Simulation summary

According to r2SCAN with a full core hole, an O atom (neighbours Zn at 1.95 Å (which has 4 O), In at 2.01 Å (4 O), In at 2.09 Å (5 O)) in InGaZnO₄ quenched into the amorphous state at 3 K ps⁻¹ (pristine, quenched model 2, 1 eV broadening, energies calibrated against the measured ZnO peak) (remark: not checked against measurements; a learned potential made the glass) has a X-ray absorption cross-section σ at O K-edge peak 1 of 2 of 1.00 Mb and a maximum cross-section σ_max of O K-edge absorption peak 2 of 2 of 0.68 Mb.